DFT results

compound & space group & method & theoretical least direct gap [eV] & theoretical band gap with spin-orbit coupling [eV] \\
\hline
GdBiSe3 & R3m & HSE06 hybrid DFT & 1.59 & 0.94 \\